Computed values

Q: What does r2SCAN give for ZnHf2Zr3Ta2O16 (P-1)?
A: The shear modulus is 103 GPa and the Young's modulus is 264 GPa.

Task: estimate the r2SCAN result for SrSbO3 (R-3).
Answer: energy of formation -2.19 eV per atom